Simulation summary

Within HISS, an O vacancy with added H near the interface of amorphous Al2O3 on amorphous InGaZnO4 (1.2 Å into the amorphous Al2O3 from interface 1) (remark: one site in one model; includes a wider rearrangement of the stack; a lower structure may be missing; the passivant doesn't stay bonded at the defect; not checked against measurements) is found to have a ΔE of the passivation reaction with H$_2$ molecules as reference, E$_F$ = midgap of a-InGaZnO$_4$ (ΔE < 0 exothermic) of -2.44 eV.

Within HSE06, an O vacancy with added 2 H near the interface of amorphous Al2O3 on amorphous InGaZn4O7 (6.4 Å into the amorphous InGaZn4O7 from interface 1) (remark: one site in one model; a lower structure may be missing; the passivant doesn't stay bonded at the defect; includes a wider rearrangement of the stack; not checked against measurements) is found to have a ΔE of the passivation reaction with H$_2$ molecules as reference, E$_F$ = midgap of a-InGaZn$_4$O$_7$ (ΔE < 0 exothermic) of -3.31 eV.

Within r²SCAN, near-interface Mg_Zn plus H in an a-HfO$_2$/a-InGaZn$_4$O$_7$ stack (2.3 Å into the amorphous InGaZn4O7 from interface 1) (remark: one site in one model; not checked against measurements) is found to have a ΔE of the passivation reaction with H$_2$ molecules as reference, E$_F$ = midgap of a-InGaZn$_4$O$_7$ (ΔE < 0 exothermic) of -1.61 eV.

an N dangling bond (backed by three Ga) with added H near the interface of SiO2 on GaN(1-100) (1.0 Å into the GaN from interface 1) was studied in HSE06 (remark: one site in one model; a lower structure may be missing; not checked against measurements), where its passivation reaction energy relative to H$_2$ molecules, with the Fermi level at GaN midgap (negative if exothermic) equals -2.52 eV.

complex of one oxygen vacancy and 2 hydrogen atoms near the a-Al$_2$O$_3$/a-InGa$_3$Zn$_2$O$_8$ interface (1.2 Å into the amorphous Al2O3 from interface 1) was studied in HISS (remark: one site in one model; a nearby site is lower; a lower state of another sort isn't counted; includes a wider rearrangement of the stack; a lower structure may be missing; the passivant doesn't stay bonded at the defect; its depth differs with its charge; not checked against measurements), where its ΔE of the passivation reaction with H$_2$ molecules as reference, E$_F$ = midgap of a-InGa$_3$Zn$_2$O$_8$ (ΔE < 0 exothermic) equals -3.17 eV.

Within HSE06, a Si dangling bond (backed by three Si, a centre of the Pb family) with added H near the interface of SiO2 on Si(110) (0.8 Å into the Si from interface 2) (remark: one site in one model; a lower structure may be missing; this method missed its lab check) is found to have a passivation reaction energy ΔE$_r$ (products minus reactants, H$_2$ molecules as the atom reservoir, E$_F$ at mid-gap of Si) of -1.09 eV.

a Si dangling bond (backed by two O and one Si) with added H near the interface of SiO2 on Si0.75Ge0.25(110) strained to Si (1.4 Å into the amorphous SiO2 from interface 1) was studied in HISS (remark: one site in one model; a lower structure may be missing; the same calculation in HSE06 missed its lab check), where its passivation reaction energy relative to H$_2$ molecules, with the Fermi level at Si$_{0.75}$Ge$_{0.25}$ midgap (negative if exothermic) equals -1.62 eV.

Within HSE06, a Ga vacancy with added 2 H near the interface of amorphous SiO2 on amorphous InGaZnO4 (model 2) (2.4 Å into the amorphous InGaZnO4 from interface 1) (remark: one site in one model; includes a wider rearrangement of the stack; the defect moves or rebonds away from this site; not checked against measurements) is found to have a ΔE of the passivation reaction with H$_2$ molecules as reference, E$_F$ = midgap of a-InGaZnO$_4$ (ΔE < 0 exothermic) of -3.49 eV.

O vacancy with added H near the amorphous HfO$_2$/amorphous InGa$_3$Zn$_2$O$_8$ interface (0.2 Å into the amorphous HfO2 from interface 1) was studied in HSE06 (remark: one site in one model; includes a wider rearrangement of the stack; a lower structure may be missing; the passivant doesn't stay bonded at the defect; its depth differs with its charge; not checked against measurements), where its ΔE of the passivation reaction with H$_2$ molecules as reference, E$_F$ = midgap of a-InGa$_3$Zn$_2$O$_8$ (ΔE < 0 exothermic) equals -2.15 eV.

Fe on In's site with added H near the interface of amorphous Al2O3 on bixbyite In2O3(001) (3.7 Å into the bixbyite In2O3 from interface 1) was studied in HISS (remark: one site in one model; not checked against measurements), where its reaction energy of defect passivation against H$_2$ molecules, with E$_F$ half the band gap below the conduction band edge of bixbyite-structured In$_2$O$_3$ (negative for an exothermic reaction) equals -1.68 eV.

Within HSE06, an N dangling bond (back-bonded to two Si atoms) with added H near the Si$_3$N$_4$/Si(001) interface (3.4 Å into the amorphous Si3N4 from interface 1) (remark: one site in one model; a lower structure may be missing; not checked against measurements) is found to have a passivation reaction energy ΔE$_r$ (products minus reactants, H$_2$ molecules as the atom reservoir, E$_F$ at mid-gap of Si) of -1.39 eV.

O vacancy with added H near the amorphous HfO$_2$/amorphous In$_3$GaZn$_2$O$_8$ interface (0.1 Å into the amorphous HfO2 from interface 1) was studied in r²SCAN (remark: one site in one model; a lower structure may be missing; the passivant doesn't stay bonded at the defect; includes a wider rearrangement of the stack; not checked against measurements), where its ΔE of the passivation reaction with H$_2$ molecules as reference, E$_F$ = midgap of a-In$_3$GaZn$_2$O$_8$ (ΔE < 0 exothermic) equals -1.72 eV.

near-interface Mg_In plus H in an a-Al$_2$O$_3$/a-In$_3$GaZn$_2$O$_8$ stack (2.4 Å into the amorphous In3GaZn2O8 from interface 1) was studied in HISS (remark: one site in one model; includes a wider rearrangement of the stack; not checked against measurements), where its ΔE of the passivation reaction with H$_2$ molecules as reference, E$_F$ = midgap of a-In$_3$GaZn$_2$O$_8$ (ΔE < 0 exothermic) equals -2.14 eV.

N on C's site with added H near the interface of SiO2 on 4H-SiC(11-20) (2.4 Å into the 4H-SiC from interface 1) was studied in r²SCAN (remark: one site in one model; the passivant doesn't stay bonded at the defect; not checked against measurements), where its energy change on passivation with the atomic chemical potential set by H$_2$ molecules and the Fermi level at the center of the 4H-SiC bandgap (negative if energy is released) equals -0.71 eV.

an O vacancy with added 2 H near the interface of amorphous HfO2 on amorphous InGaZnO4 (0.8 Å into the amorphous InGaZnO4 from interface 1) was studied in HISS (remark: one site in one model; a nearby site is lower; a lower state of another sort isn't counted; includes a wider rearrangement of the stack; a lower structure may be missing; the passivant doesn't stay bonded at the defect; not checked against measurements), where its ΔE of the passivation reaction with H$_2$ molecules as reference, E$_F$ = midgap of a-InGaZnO$_4$ (ΔE < 0 exothermic) equals -3.78 eV.

a regular As-As bond with added H near the interface of Al2O3 on As-terminated In0.5Ga0.5As(001) (1.2 Å into the In0.5Ga0.5As from interface 1, the upper As-terminated (001) face of In0.5Ga0.5As against Al2O3) was studied in HSE06 (remark: one site in one model; includes a wider rearrangement of the stack; not checked against measurements), where its passivation reaction energy relative to H$_2$ molecules, with the Fermi level at In$_{0.5}$Ga$_{0.5}$As midgap (negative if exothermic) equals -0.36 eV.

Within HISS, a Si dangling bond (backed by three N) with added H near the interface of SiO2 on Si3N4 (model 2) (2.4 Å into the amorphous Si3N4 from interface 2) (remark: one site in one model; a lower structure may be missing; not checked against measurements) is found to have a ΔE of the passivation reaction with H$_2$ molecules as reference, E$_F$ = midgap of a-Si$_3$N$_4$ (ΔE < 0 exothermic) of -1.88 eV.

Within r²SCAN, O vacancy with added H near the amorphous HfO$_2$/amorphous In$_2$O$_3$ interface (2.0 Å into the amorphous HfO2 from interface 1) (remark: one site in one model; a lower structure may be missing; the passivant doesn't stay bonded at the defect; not checked against measurements) is found to have a ΔE of the passivation reaction with H$_2$ molecules as reference, E$_F$ = midgap of a-In$_2$O$_3$ (ΔE < 0 exothermic) of -2.14 eV.